Task: estimate the DFT (PBEsol) result for substitutional vanadium on the Ta site (next to 7 Mo and 7 Ta) in Ta3Mo2 in No. 166 (1 in 21).
Answer: N(E) within ~0.4 eV of EF 0.768 states/eV per atom

Task: estimate the BEEF-vdW result for Zr4NiAg in No. 124.
Answer: N(E) within ~0.4 eV of EF 1.293 states/eV per atom

Q: What does hybrid DFT (HSE06) give for a neutral Pd vacancy (site 1 of 3) in Zr3Pd5 in P4/mmm (32-atom cell)?
A: The N(E) within ~0.4 eV of EF is 0.438 states/eV per atom.

Task: estimate the DFT (PBEsol) result for Al substituting for Ge (4-fold site) in Sr2ScIr4Ge3 in P-4m2 (1 in 12).
Answer: N(E) within ~0.4 eV of EF 0.413 states/eV per atom

Task: estimate the r²SCAN-L result for a Ga(Mo) center in A15 Mo3Si in No. 223 (1 in 24).
Answer: N(E) within ~0.4 eV of EF 0.509 states/eV per atom

Task: estimate the DFT (PBEsol) result for a Va(Ta)⁰ center (site 3 of 5) in ordered Ta0.875Nb0.125C in No. 10 (32-atom cell).
Answer: N(E) within ~0.4 eV of EF 0.297 states/eV per atom

Q: What does SCAN+rVV10 give for Pd2Au8InSn in P-1?
A: The N(E) within ~0.4 eV of EF is 0.310 states/eV per atom.

Task: estimate the hybrid DFT (HSE06) result for a Va(Si)⁰ center (site 1 of 3) in Ca2TiPt3Si4 in No. 115 (40-atom cell).
Answer: N(E) within ~0.4 eV of EF 0.374 states/eV per atom

Task: estimate the hybrid DFT (HSE06) result for Co5Cu2 in No. 156.
Answer: N(E) within ~0.4 eV of EF 0.336 states/eV per atom, degree of spin polarisation around EF -37.73 % and largest single-site spin moment (m_max) 2.091 μ_B

Task: estimate the OFR2 result for an Au(Pd) center in PdNiGe in No. 129 (25% Au).
Answer: N(E) within ~0.4 eV of EF 0.397 states/eV per atom

Q: What does hybrid DFT (HSE06) give for a neutral Mo-on-W antisite in Cr2WMoC4 in Pmm2 (32-atom cell)?
A: The N(E) within ~0.4 eV of EF is 0.195 states/eV per atom.

Task: estimate the HISS result for Ca2Zn3Ga4Si in C222.
Answer: N(E) within ~0.4 eV of EF 0.188 states/eV per atom